Simulation summary

* ordered In$_{0.5}$Ga$_{0.5}$N (Pmc2$_1$), [010] axis strained uniaxially by -1.5%: GGA-PBEsol strain energy 2.021 meV/atom, applied uniaxial stress (σ > 0 for tension) -3.136 GPa
* barium selenide (BaSe$_3$) (P$\bar{4}$2$_1$m), +0.75% biaxial strain parallel to (001): GGA-PBEsol strain energy 0.664 meV/atom, mean in-plane stress (negative in compression) 0.559 GPa
* InGaPSb (Pmm2), +2% biaxial strain in (001), no Poisson relaxation: GGA-PBEsol strain energy 7.951 meV/atom, mean in-plane stress (negative in compression) 2.342 GPa
* bismuth indium gallium oxide (BiInGa$_2$O$_6$) (R3), +1.2% shear deformation between [1$\bar{1}$00] and [0001]: CHGNet 0.3.0 (machine-learned potential) strain energy 0.247 meV/atom, shearing stress (τ) 0.506 GPa
* zinc-blende ZnS (F-43m), +1% biaxial strain in the (111) plane: PET-OMAD-S+D3(BJ) (machine-learned potential) strain energy 1.888 meV/atom, mean in-plane stress (negative in compression) 1.583 GPa
* zirconium molybdenum nitride (ZrMo$_2$N$_3$) (P6$_3$22), -2.4% biaxial strain parallel to (11$\bar{2}$0): DFT-LDA (remark: doubtful) strain energy 23.71 meV/atom
* monoclinic ZrO$_2$ (P2$_1$/c), [001] axis strained uniaxially by +2%: rigid-ion Morse (force field) strain energy 1.930 meV/atom, applied uniaxial stress (σ > 0 for tension) 2.350 GPa
* niobium molybdenum nitride (NbMoN$_2$) (P$\bar{3}$m1), +3% biaxial strain parallel to (0001): PET-MAD-S 1.6 (machine-learned potential) strain energy 32.33 meV/atom, mean in-plane stress (negative in compression) 15.83 GPa
* Fe-Pt-Ni compound FePt$_2$Ni (P4/mmm), +2.25% shear deformation between [100] and [001]: EAM (force field) strain energy 1.754 meV/atom, shearing stress (τ) 1.965 GPa
* cubic Cs$_2$AgSbCl$_6$, +1.8% shear deformation between [110] and [001]: TPSS strain energy 0.239 meV/atom, shearing stress (τ) 0.142 GPa
* ScBi2SbTe6 (R3m), +2.4% biaxial strain in the (0001) plane, other dimensions held: PET-MAD-S 1.6+D3(BJ) (machine-learned potential) strain energy 9.102 meV/atom, mean in-plane stress (negative in compression) 1.754 GPa
* Fe2CoPt (Amm2), +3% uniaxial strain along [001]: MACE-MPA-0 (machine-learned potential) strain energy 4.861 meV/atom, applied uniaxial stress (σ > 0 for tension) 4.104 GPa